Calculated properties

[ωB97M-V/SMD//B3LYP-D4] Si–N bond cleavage in Si(NH₂)₂(OH)-NH₂ (silicon nitride cluster model) via acid hydrolysis with aqueous H₃O⁺, with 3 extra explicit water molecules and 1 M etchant, via an associative route (remark: this method missed its lab check): Gibbs energy of the second intermediate relative to the separated reactants (adduct, 25 °C) = -1.3 kJ/mol, Gibbs energy of the third intermediate relative to the separated reactants (adduct, 25 °C) = -83.0 kJ/mol, Gibbs energy of the fourth transition state relative to the separated reactants (Si-N breaks, 25 °C) = -49.5 kJ/mol
[r2SCAN+rVV10] NH₂/H-terminated AlN(101̄0) (one NH₂ on each surface Al, one H on each surface N), band of the N-H stretch of weakly hydrogen-bonded NH bonded to Al and Hf (one mode per cell) at the reacting site after the step N-H* + Hf(NMe2)4 → N-Hf(NMe2)3* + HNMe2, 0.9 nm² surface cell (remark: not checked against measurements; noisy force constants; the product may have lower forms): infrared intensity (per cell, field normal to the surface) = 0.8 km/mol
[HISS] oxygen vacancy with an added nitrogen atom near the interface of orthorhombic Hf₀.₅Zr₀.₅O₂(100) deposited on amorphous Al₂O₃, d_int = 0.7 Å (in a-Al₂O₃, from interface #1) (remark: one site in one model; a lower structure may be missing; the defect moves or rebonds away from this site; includes a wider rearrangement of the stack; not checked against measurements): passivation reaction energy (negative if exothermic) exchanging atoms with N2 molecules (Fermi level at mid-gap of orthorhombic Hf0.5Zr0.5O2) = 2.74 eV, passivation reaction energy (negative if exothermic) from NH3, releasing 3/2 H2 (Fermi level at mid-gap of orthorhombic Hf0.5Zr0.5O2) = 3.97 eV
[PBEsol on r2SCAN geometries] TiSi₂ in Cmcm, vacancy-mediated Re diffusion, on the Ti site, paired with a V_Ti, axes a < c < b (remark: not checked against measurements): solute-vacancy binding energy (positive if they attract) = 0.38 eV
[r2SCAN+rVV10] rock salt Al0.75Sc0.25N with Hf on 2.08% of the cation sites and C on 2.08% of the anion sites, stress-free, one quasi-random Al35Sc12HfCN47 cell: effective coordination number of N = 5.8, mean bond length of N = 2.082 Å, effective coordination number of C = 5.8, mean bond length of C = 2.104 Å
[DFT (PBEsol)] Rh in Fm3̄m, random substitution of rhodium by indium, 12.0 for every 100 atomic sites of the perfect crystal: shortest distance from In to the nearest In = 2.77 Å, shortest distance from In to the nearest Rh = 2.64 Å, shortest distance from Rh to the nearest Rh = 2.58 Å
[DFT (PBEsol)] TiAl₃ in I4/mmm, D022 structure, [100] tensile loading, all other stress components relaxed to zero (remark: not checked against measurements): engineering tensile strain at the peak stress = 12.5 %
[HSE06//r2SCAN+rVV10] initially bare rutile SnO2(110), after replacing 3.1 O per nm² by S, 1.29 nm² supercell (remark: sensitive to the slab's thickness): highest occupied level of the slab's upper half (relative to vacuum) = -7.46 eV, lowest unoccupied level of the slab's upper half (relative to vacuum) = -5.87 eV
[r2SCAN+rVV10//rev-vdW-DF2] the reaction SiHCl3* → SiHCl2* + Cl* on Si-terminated CoSi2(111) precovered with 9.0 Cl per nm², 1.12 nm² cell (remark: the same calculation in rev-vdW-DF2 missed its lab check on clean surfaces' barriers; the surface itself rearranges; the layer rearranges into a higher form than its reference, and a lower one may exist; the barrier may be too high, as the path starts above the reactants' lowest state; the saddle has no imaginary mode on a rigid slab; may include a further rebuilding of the surface; the saddle is mainly another motion than the bond's breaking): reverse activation barrier from the separately adsorbed products = 1.79 eV
[rev-vdW-DF2] cleavage of AlHCl* into AlH* and Cl* on the Al/Cu-terminated (101) surface of θ-phase CuAl₂: Al-Cl distance in the transition state (breaking bond) = 2.79 Å, magnitude of the transition state's imaginary frequency (rigid slab) = 60 cm-1, net Bader charge on the adsorbate in the transition state = -0.26 e, zero-point correction to the forward barrier = -0.02 eV
[LAK on r2SCAN geometries] amorphous Ga-Zn oxide (Ga:Zn = 1:2), Ga atom (bonded to 5 O; 3.55 Å from the defect) at an O vacancy holding one H (charge -1; as H on metal; the missing O was bonded to 1 Ga and 2 Zn; nearest metals Zn at 1.3 Å, Zn at 2.0 Å, Ga at 2.7 Å, Ga at 3.2 Å and Ga at 3.4 Å) (remark: such values missed their lab check; a learned potential made the glass; metals trap two of the electrons, and in HSE06 such forms are almost never as stable as charge +1): quadrupole coupling C_Q of ⁷¹Ga = 8.1 MHz
[RPBE//r2SCAN+rVV10] Si(100)(2×1)-I, one I atop each dimer atom, etch step F(g) → F (on its neighbour Si), with none of the surface's bonds parted (the first reaction of F• near the Si-Si dimer bond of (*Si)2(*SiI)SiI), 1.18 nm² supercell (remark: r2SCAN+rVV10 missed its lab check on barriers; a barrierless path may exist; a higher saddle may lie on the way; another bond may react more easily; includes the strain of a crowded layer; its electronic state is in doubt; semilocal DFT tends to lower or remove radicals' barriers; the etchant has already bound at the start; the path was followed in a higher electronic state; the saddle may be that of another motion): activation barrier (from the start of the path) = 0.24 eV
[HISS] an O vacancy with added NH near the interface of amorphous SiO2 on β-Ga2O3(-201), 1.0 Å into the β-Ga2O3 from interface 1 (remark: one site in one model; not checked against measurements): binding energy (positive if bound) relative to a free NH radical (charge 0 before and after) = 5.79 eV, binding energy (positive if bound) relative to a free NH radical (Fermi level at mid-gap of β-Ga2O3) = 4.89 eV, binding energy (positive if bound) relative to a free NH radical (Fermi level at the CBM of β-Ga2O3) = 5.79 eV
[harmonic transition-state theory on RPBE//rev-vdW-DF2] the reaction CH* → C* + H* on Al/Ru-terminated RuAl(110): log10 of the forward rate constant in s⁻¹ (200 °C) = 3.7, log10 of the forward rate constant in s⁻¹ (300 °C) = 5.4, log10 of the forward rate constant in s⁻¹ (400 °C) = 6.6, log10 of the backward rate constant in s⁻¹ (300 °C, per site at unit coverages) = 4.7
[r2SCAN+rVV10//rev-vdW-DF2] MoO2(acac)2 adsorbed on Mo(110) precovered with 9.1 NH per nm², 1.75 nm² cell, acac: acetylacetonate (remark: the same calculation in rev-vdW-DF2 missed its lab check on clean surfaces; the layer rearranges into a higher form than its reference, and a lower one may exist; the layer has a lower arrangement that the search missed): adsorption energy (negative if bound) = -5.52 eV
[LAK on r2SCAN geometries] amorphous In-Ga oxide (In:Ga = 1:1), H atom (neighbours Ga at 1.65 Å (which has 4 O), In at 1.94 Å (5 O); nearest O at 2.35 and 2.48 Å; H at 2.05 Å) at an O vacancy holding two H (charge 0; as two H on metals; the missing O was bonded to 2 In and 2 Ga; nearest metals Ga at 2.2 Å, Ga at 2.2 Å, In at 2.3 Å, In at 2.8 Å and In at 3.4 Å) (remark: such values missed their lab check, which had only other elements; a learned potential made the glass): quadrupole coupling C_Q of ²H = 0.052 MHz, field-gradient asymmetry η = 0.85
[HSE06-D3(BJ)//r2SCAN+rVV10] Y₂O₃(111) (bixbyite, Ia-3, clean surface), etch step CH3F(g) → CH3 (on 1 O) + F (on 3 Y) (CH3F breaking its C-F bond), cell area 1.94 nm² (remark: not checked against measurements): adsorption energy before reaction (negative if bound) = -0.71 eV, reaction energy (from the separated reactants to the product) = -2.93 eV
[PBEsol + non-self-consistent spin-orbit coupling on rescaled r2SCAN geometries] Os2Al3 in I4/mmm, free-standing 1.1 nm thick (110) film, 5 atomic layers, 300 K, current along [1-10] (remark: not checked against measurements): ballistic conductance per width = 7.12 G₀/nm, ballistic conductance per cross-sectional area = 0.503 ×10¹⁵ S/m², ratio to the bulk's ballistic conductance per area = 0.907, ratio to the bulk's conductivity (at the same constant relaxation time) = 0.478
[RPBE//r2SCAN+rVV10] clean (100) surface of CaO, reaction Ca* + SiF4(g) → [1 Si in Ca's place, with 2 F adsorbed]* + CaF2(g) at a top Ca atom (originally bonded to 5 O), 1.37 nm² supercell (remark: not checked against measurements): reaction energy of the conversion = 0.10 eV
[r2SCAN+rVV10] bare Pnma-NiSi(010) (shortest cell edge along b), B atom (bonded to 3 C, and to Si and Ni of the surface) of intact adsorbed BMe3, adsorbate coverage of 0.89 per nm² (remark: the thin slab distorts; the surface is metastable, as it has a lower form): shortest bond length B-C = 1.60 Å, longest bond length B-C = 1.75 Å, bond length B-Si (to the surface) = 2.17 Å, bond length B-Ni (to the surface) = 2.25 Å, height above the adsorbate-free surface's top heavy atom = 1.9 Å
[r2SCAN+rVV10] α-cristobalite SiO2(101) with 4.9 single silanols per nm², gain peak (mostly the O-H stretch of hydrogen-bonded OH bonded to Si; the higher in wavenumber of 2 such) in the infrared difference spectrum (after less before, reacting groups only, field normal to the surface, 20 cm-1 line width) of the step O-H* + SiMe3(OMe) → O-SiMe2(OMe)* + CH4, 1.6 nm² cell (remark: such values missed their lab check in r2SCAN+rVV10; the product may have lower forms): harmonic wavenumber = 3559 cm-1
[harmonic transition-state theory on optB88-vdW//rev-vdW-DF2] reaction SiH* → H* + Si* on Si-terminated Mo3Si(110) precovered with 5.9 O per nm², supercell area of 1.35 nm² (remark: the same calculation in rev-vdW-DF2 missed its lab check on clean surfaces' barriers; the layer rearranges into a higher form than its reference, and a lower one may exist): log10 of the forward rate constant in s⁻¹ (200 °C) = 7.9, log10 of the forward rate constant in s⁻¹ (300 °C) = 8.8, log10 of the forward rate constant in s⁻¹ (400 °C) = 9.4, log10 of the backward rate constant in s⁻¹ (300 °C, per site at unit coverages) = 9.8
[PBEsol on rescaled r2SCAN geometries] Al₃Zr in I4/mmm, freestanding NW (wire axis ∥ [110], D = 0.96 nm), D0₂₃ structure, repeat unit Al₁₈Zr₆ (24 atoms) (remark: this method missed its lab check on elements' work functions): work function = 4.06 eV
[HSE06 on r2SCAN+rVV10 geometries] monoclinic P21/c HfO₂ with 6.25% cation-site Li doping and 4.69% of O sites vacant for charge compensation, unstressed, disorder represented by a single Hf₃₀Li₂O₆₁ quasirandom cell (remark: not checked against measurements): computed band gap (counting any defect levels) = 5.30 eV
[r2SCAN meta-GGA] amorphous In-Ga-Zn-O (In:Ga:Zn = 4:1:1), In atom (bonded to 6 O; 2.68 Å from the defect) at interstitial H (charge +1; as a hydroxyl; nearest metals In at 2.5 Å, In at 2.6 Å, In at 2.6 Å, In at 2.7 Å and Ga at 2.8 Å) (remark: not checked against measurements; a learned potential made the glass; without the cell's charged background, about 0.2 eV higher per unit of positive charge; with the core hole its sign may differ): initial-state In 1s binding-energy shift (relative to its element's mean in the defect-free film) = -0.06 eV, initial-state In 1s binding-energy shift (relative to the same atom without the defect) = 0.09 eV
[r2SCAN meta-GGA] amorphous In-Ga-Zn-O (In:Ga:Zn = 1:3:6), O atom (bonded to 1 Ga and 3 Zn; 2.78 Å from the defect) at interstitial H (charge -1; as H on metal; nearest metals Zn at 1.7 Å, Zn at 1.8 Å, Zn at 1.9 Å, Zn at 2.4 Å and Ga at 3.1 Å) (remark: not checked against measurements; a learned potential made the glass; usually not the lowest form at this charge; includes a lasting rearrangement of the glass; without the cell's charged background, about 0.2 eV higher per unit of positive charge; with the core hole its sign may differ): initial-state O 1s binding-energy shift (relative to its element's mean in the defect-free film) = -0.22 eV, initial-state O 1s binding-energy shift (relative to the same atom without the defect) = -0.21 eV
[r2SCAN+rVV10] Ge(110), with one H on each top Ge atom, etch step (*Ge)(*GeH)2GeH + CF2(g) → (*Ge)(*GeH)GeH-CF2-*GeH (CF2 inserting into the Ge-Ge chain bond), 1.36 nm² cell: zero-point correction to the activation barrier (from the adsorbed state) = 0.03 eV, zero-point correction to the transition-state energy (relative to the separated reactants) = 0.05 eV, zero-point correction to the adsorption energy before reaction = 0.02 eV, zero-point correction to the reaction energy (from the separated reactants to the product) = 0.11 eV
[r2SCAN meta-GGA] layered hexagonal (held flat) AlN with In on 12.5% of the cation sites and La on 12.5% of the cation sites, stress-free, one quasi-random Al36In6La6N48 cell (remark: not checked against measurements): lattice constant a = 3.442 Å, lattice constant c = 4.616 Å
[HSE06 ΔSCF] pseudomorphic Al0.25Ga0.75N on GaN(0001), N atom (bonded to 1 Al at 1.92 Å and 3 Ga at 1.94 to 1.97 Å; 3.2 Å from the defect's centre; 1.0 Å into the Al0.25Ga0.75N from the interface at the Ga face (0001) of GaN) at an N vacancy (charge +1; 1.6 Å into the GaN from the interface at the Ga face (0001) of GaN) in a stack (remark: atoms' shifts narrowly missed their lab check; one small model of the interface; the alloy is an ordered stand-in): core-level N 1s binding-energy shift (relative to the same atom without the defect) = 0.39 eV
[rev-vdW-DF2] adsorbate-free W₂N(001) (tetragonal, β-Mo₂N prototype), ordered monolayer of the amine C8H19N (R-NH2 → RNH2*, R = octyl), Γ = 5.46 molecules nm⁻², 1/cell (remark: this kind of calculation missed its lab check): monolayer thickness (from the uncoated surface's top atom to the molecules', not counting H) = 11.5 Å
[PBEsol ΔSCF on r2SCAN geometries] 4H-SiC in P63mc, interstitial Fe, 4H polytype, charge +2, atom: C with 4 Si at 1.92 to 1.95 Å and 1 Fe at 2.18 Å, 2.2 Å from the defect (remark: such values missed their lab check): core-level C 1s binding-energy shift (relative to the same site in the perfect crystal) = 1.42 eV, core-level C 1s binding-energy shift (relative to the mean over C's sites in the perfect crystal) = 1.45 eV
[LC-ωPBE-D3(BJ)/SMD//B3LYP-D4] the aqueous cleavage of the Ge-Si bond of Ge(OH)3-SiH3 (a cluster model of SiGe) by water (helped by NH3), 3 further explicit waters, etchant at 1 mol/L, associative path (remark: this method missed its lab check): Gibbs energy of the product complex relative to the separated reactants (25 °C) = 15.4 kJ/mol